At the DFT-PBE level, the neutral F interstitial in In2AlP3 (P3m1) (24 atoms per supercell, pure elements as reference) shows a formation enthalpy of -2.33 eV.